Calculated properties

formula  symmetry  functional  result
Sn2HgPb3Te6  Amm2  hybrid DFT (HSE06)  N(E) within ~0.4 eV of E_F 0.164 states/eV per atom
Al4Ru5IrMo2  I4/mmm  hybrid DFT (HSE06)  N(E) within ~0.4 eV of E_F 0.339 states/eV per atom; mixing enthalpy with respect to P4/mmm MoIr3Al2 and P4/mmm MoRu3Al2 -22.93 meV/atom